Calculations on Ga$_{2}$AlSbAs$_{2}$ [Cm, monoclinic] with DFT-LDA yield an average volume per atom of 24.1 Å^3/atom. Calculations on AlIn$_{2}$BNP$_{3}$ [Cm, monoclinic] with DFT (PBEsol) yield an average volume per atom of 17.7 Å^3/atom.